formula  symmetry  system  theory  remark  result
LiHfPtGa  F-43m  -  r²SCAN  -  magnetic moment per atom 0.00 μ_B/atom
MgScHfTiO6  R3  -  r²SCAN  the magnetic order is undecided  largest atomic magnetic moment 0.65 Bohr magnetons; magnetisation μ_0M 0.10 T; min(E_non-FM) − E_FM 1 meV per magnetic atom
NaSc2O2(PO4)  P-1  no spin  r2SCAN+rVV10  -  volumetric mass density 3.48 g cm⁻³; energy of cohesion 6.20 eV atom⁻¹
Cu4OI2  C2/m  -  r2SCAN+rVV10  -  E_f -0.16 eV atom⁻¹